Computed values

AlSH in P-6m2 | DFT (PBEsol) | formation energy per atom: -0.24 eV per atom
CaTiPt<sub>2</sub>Sn in I-4m2 | r2SCAN+SOC (remark: doubtful: it includes the strain energy of another functional's geometry) | formation energy per atom: -0.86 eV per atom
Ti<sub>2</sub>NSb in R3m | DFT-LDA | formation energy per atom: -1.31 eV per atom
Cu<sub>2</sub>AuIn in P4/mmm | AM05 | formation energy per atom: -0.05 eV per atom
MgLaAuGa in F-43m | MS-PBEl | formation energy per atom: -0.65 eV per atom
LiSr<sub>2</sub>AgO<sub>4</sub> in P4/mmm | HSE06 hybrid DFT | formation energy per atom: -1.78 eV per atom
Al5Bi2AsSb2 in R3m | optB88-vdW (remark: doubtful: it includes the strain energy of another functional's geometry) | formation energy per atom: -0.20 eV per atom
Zr<sub>2</sub>As in I4/mmm | MS-B86bl | formation energy per atom: -0.96 eV per atom
YAuSn in P6<sub>3</sub>mc | DFT-LDA | formation energy per atom: -0.91 eV per atom
K2AgOBr in P4/mmm | r2SCAN meta-GGA | formation energy per atom: -1.33 eV per atom
BaCd<sub>2</sub>Ge<sub>2</sub> in I4/mmm | HSE06 hybrid DFT (remark: doubtful: it includes the strain energy of another functional's geometry) | formation energy per atom: -0.39 eV per atom
SrAcInO<sub>4</sub> in I4mm | SevenNet-0+D3(BJ) (machine-learned potential) | formation energy per atom: -2.61 eV per atom
KTlH<sub>2</sub>Cl<sub>4</sub> in I422 | MS1 | formation energy per atom: -1.01 eV per atom
Li12SbAs3 in Pm-3m | DFT (PBEsol) | formation energy per atom: -0.68 eV per atom
In2Ga2SeS2Te in Cm | rVV10 | formation energy per atom: -0.52 eV per atom
BPO<sub>4</sub> in F-43m | MACE-MPA-0 (machine-learned potential) | formation energy per atom: -2.39 eV per atom